At the HISS level, an O vacancy with added 2 H near the interface of HfO2/SiO2 on Si0.75Ge0.25(001) strained to Si (0.1 Å deep in amorphous SiO2, taking interface 1, its contact with the top (001) face of Si0.75Ge0.25, as the origin) (remark: one site in one model; one charge is only metastable; the passivant doesn't stay bonded at the defect; the same calculation in HSE06 missed its lab check) shows an ε(+1/0) − E_VBM, Si0.75Ge0.25 of -2.35 eV.
At the r2SCAN level, H_i near the SiO2/Si-strained Si0.75Ge0.25(110) interface (0.6 Å into the Si0.75Ge0.25 from interface 2, bonded to 1 O at charge +1, bonded to 1 Si at charge -1) (remark: one site in one model; a metastable level in HSE06; the same calculation in HSE06 missed its lab check) shows an ε(0/-1) − E_VBM, Si0.75Ge0.25 of 0.07 eV.
At the HISS level, a Ge vacancy near the pseudomorphic Si0.75Ge0.25/Si(001) interface (depth 0.7 Å in Si0.75Ge0.25 from interface 1, 4 Si nearest neighbours) (remark: one site in one model; the defect moves or rebonds away from this site; a nearby site is lower; a lower state of another sort isn't counted; the same calculation in HSE06 missed its lab check) shows an ε(0/-1) − E_VBM, Si0.75Ge0.25 of 0.31 eV.